DFT results

Compound & Symmetry & Case & Functional & Remark & Result & expt. \\
\hline
NiPdAl & P4/mbm, tetragonal & superlattice with 1/1 periodicity & r²SCAN & - & density 7.909 g/cm³; mean distance to the nearest neighbour 2.457 Å; lattice constant a 5.609 Å; lattice constant c 5.129 Å; mean distance from Pd to its 15 nearest neighbours 2.852 Å; mean distance from Ni to its 15 nearest neighbours 2.845 Å & - \\
post-perovskite MgGeO3 & - & - & r²SCAN & - & density 5.294 g/cm³; mean distance to the nearest neighbour 1.930 Å; lattice constant a 2.810 Å; lattice constant b 9.335 Å; lattice constant c 6.931 Å; mean distance from Ge to its 6 nearest neighbours 1.908 Å & MgGeO3 (ilmenite, R-3): density 4.97 g/cm³ \\
KAlSb & C2/m, monoclinic & - & HSE & - & density 3.146 g/cm³; mean distance to the nearest neighbour 2.936 Å; lattice constant a 11.10 Å; lattice constant b 4.452 Å; lattice constant c 8.133 Å; β of the conventional cell 99.17 ° & - \\
ZnCdC2N4 & P-3m1, trigonal & superlattice with 3/3 periodicity & r²SCAN & - & density 4.481 g/cm³; mean distance to the nearest neighbour 1.492 Å; lattice constant a 3.391 Å; lattice constant c 28.78 Å; mean distance from Cd to its 6 nearest neighbours 2.336 Å; mean distance from Zn to its 6 nearest neighbours 2.228 Å & - \\
Ti3Al & P63/mmc, hexagonal & - & r²SCAN & - & density 4.276 g/cm³; mean distance to the nearest neighbour 2.818 Å; lattice constant a 5.747 Å; lattice constant c 4.631 Å; mean distance from Al to its 12 nearest neighbours 2.851 Å & density 4.2 g/cm³, a = 5.78, c = 4.63 Å (DO19) \\
Rb2CuAuC4 & P4/mmm, tetragonal & superlattice with 1/1 periodicity & r²SCAN & - & density 3.894 g/cm³; mean distance to the nearest neighbour 1.904 Å; lattice constant a 4.497 Å; lattice constant c 10.11 Å; mean distance from Cu to its 2 nearest neighbours 1.832 Å & - \\
Sn2Ge2SPoTe2 & Cmm2 & 2 + 2 superlattice & r²SCAN & - & density 6.136 g/cm³; mean distance to the nearest neighbour 2.780 Å; lattice constant a 8.517 Å; lattice constant b 12.24 Å; lattice constant c 9.127 Å; mean distance from Ge to its nearest neighbour 2.624 Å & - \\
Pd6AlIn & R-3m & 2 + 2 superlattice & r²SCAN & - & density 10.61 g/cm³; mean distance to the nearest neighbour 2.730 Å; lattice constant a 5.577 Å; lattice constant c 27.20 Å; mean distance from In to its 12 nearest neighbours 2.812 Å; mean distance from Al to its 12 nearest neighbours 2.757 Å & - \\
AgInS2 & R3m, rhombohedral & - & r²SCAN & - & density 4.795 g/cm³; mean distance to the nearest neighbour 2.459 Å; lattice constant a 4.146 Å; lattice constant c 20.02 Å; mean distance from S to its 4 nearest neighbours 2.532 Å & AgInS2 (chalcopyrite, I-42d): density 5 g/cm³ (low-temperature form) \\
Ba2MoWO8 & P2/c, monoclinic & superlattice with 2/2 periodicity & HSE & - & density 5.585 g/cm³; mean distance to the nearest neighbour 1.936 Å; lattice constant a 5.641 Å; lattice constant b 12.76 Å; lattice constant c 5.640 Å; β of the conventional cell 90.01 ° & - \\
RuSiTe4 & P21/c, monoclinic & superlattice with 1/1 periodicity & r²SCAN & - & density 7.044 g/cm³; mean distance to the nearest neighbour 2.685 Å; lattice constant a 6.751 Å; lattice constant b 6.631 Å; lattice constant c 6.739 Å; β of the conventional cell 91.67 ° & - \\
Fe3CoIn4 & P4/mmm, tetragonal & - & GGA-PBEsol & doubtful & density 9.373 g/cm³; mean distance to the nearest neighbour 2.693 Å; lattice constant a 3.076 Å; lattice constant c 12.84 Å; mean distance from In to its 8 nearest neighbours 2.703 Å & - \\